Computed values

| Compound | Symmetry | Theory | Volume per atom [A^3/atom] |
|---|---|---|---|
| tetragonal ScZrNi₂ | P4/mmm | HSE06 hybrid DFT | 16.2 |